{"formula": "TiCo6P4", "sg": "P-6m2", "xc": "r²SCAN", "zz component of the Ti electric-field-gradient tensor in its principal axis system [×10²¹ V/m²]": -1.56, "asymmetry parameter η of the Ti EFG tensor": 0.00, "Ti NQCC (absolute value) [MHz]": 9.34, "maximum titanium nuclear quadrupole resonance (NQR) frequency [MHz]": 2.00}
{"formula": "Pt7Sb", "sg": "Fm-3m", "xc": "r²SCAN", "zz component of the Sb electric-field-gradient tensor in its principal axis system [×10²¹ V/m²]": 0.00}
{"formula": "RhPd2Bi", "sg": "P4/mmm", "xc": "r²SCAN", "zz component of the Rh electric-field-gradient tensor in its principal axis system [×10²¹ V/m²]": -8.09, "asymmetry parameter η of the Rh EFG tensor": 0.00, "zz component of the Pd electric-field-gradient tensor in its principal axis system [×10²¹ V/m²]": -8.25, "asymmetry parameter η of the Pd EFG tensor": 0.15, "Pd NQCC (absolute value) [MHz]": 132, "maximum palladium nuclear quadrupole resonance (NQR) frequency [MHz]": 39.3}
{"formula": "cesium bismuth bromide perovskite", "xc": "r²SCAN+rVV10", "zz component of the Bi electric-field-gradient tensor in its principal axis system [×10²¹ V/m²]": -2.77, "asymmetry parameter η of the Bi EFG tensor": 0.00, "Bi NQCC (absolute value) [MHz]": 28.3, "maximum bismuth nuclear quadrupole resonance (NQR) frequency [MHz]": 4.71}
{"formula": "BaLaCu2Ge2", "sg": "P-3m1", "xc": "r²SCAN", "zz component of the Ge electric-field-gradient tensor in its principal axis system [×10²¹ V/m²]": -4.74, "asymmetry parameter η of the Ge EFG tensor": 0.00, "Ge NQCC (absolute value) [MHz]": 22.5, "maximum germanium nuclear quadrupole resonance (NQR) frequency [MHz]": 3.74}
{"formula": "MgCoRu2C", "sg": "P4/mmm", "xc": "r²SCAN", "zz component of the C electric-field-gradient tensor in its principal axis system [×10²¹ V/m²]": 0.75, "asymmetry parameter η of the C EFG tensor": 0.00}
{"formula": "Tl3(HSeO4)(SeO4)", "sg": "Cm", "xc": "r²SCAN", "zz component of the H electric-field-gradient tensor in its principal axis system [×10²¹ V/m²]": 1.88, "asymmetry parameter η of the H EFG tensor": 0.27, "H NQCC (absolute value) [MHz]": 0.130, "maximum hydrogen nuclear quadrupole resonance (NQR) frequency [MHz]": 0.106}
{"formula": "Zr3MnRh2", "sg": "P4/mmm", "xc": "r²SCAN", "zz component of the Mn electric-field-gradient tensor in its principal axis system [×10²¹ V/m²]": 1.70, "asymmetry parameter η of the Mn EFG tensor": 0.00, "Mn NQCC (absolute value) [MHz]": 13.5, "maximum manganese nuclear quadrupole resonance (NQR) frequency [MHz]": 4.06, "zz component of the Rh electric-field-gradient tensor in its principal axis system [×10²¹ V/m²]": -3.08, "asymmetry parameter η of the Rh EFG tensor": 0.00}